Calculated properties

r2SCAN+rVV10 run on alpha-cristobalite SiO2 (101) surface carrying 4.9 × 10¹⁴ single silanols/cm², band of the bend of OH bonded to Si (mixed with the motion of the slab's own bonds; the lower in wavenumber of 2 such; one mode per cell) at the reacting site after the step O-SiMe3* + ZnEt2 → O-ZnEt* + SiMe3Et (earlier: SiMe3(NMe2) binds at O-H and loses NMe2 as HNMe2), 1.6 nm² surface cell (remark: the product may have lower forms; less sure, as it couples to atoms that were held) finished: relative contribution of the named vibration to the band = 64 %
r2SCAN+rVV10 run on aminated m-HfO2(001) carrying 3.8 μ2-NH2 and 3.8 μ2-OH per nm², band of the wag of NH2 bonded to two Hf (mixed with the twist of NH2 bonded to two Hf; 2 modes per cell) at the reacting site before the step N-H* + MoO2Cl2 → N-MoO2Cl* + HCl, 1.1 nm² surface cell finished: relative contribution of the named vibration to the band = 73 %
r2SCAN+rVV10 run on clean Ir(111), band of the scissor of CH2 bonded to C and Zn (one mode per cell) at the reacting site after the step ZnEt2 → ZnEt* + Et*, 1.0 nm² surface cell (remark: noisy force constants; the product may have lower forms) finished: relative contribution of the named vibration to the band = 80 %
r2SCAN+rVV10 run on clean Al(111), band of the skeletal bend at CH bonded to two C and Ru (mixed with the bend of CH bonded to two C and Ru; skeletal bend at Ru bonded to four Al and five C; the higher in wavenumber of 2 such; 2 modes per cell) at the reacting site after the step RuCp2 → Ru(C5H5)* + C5H5*, 1.1 nm² surface cell (remark: the product may have lower forms) finished: relative contribution of the named vibration to the band = 52 %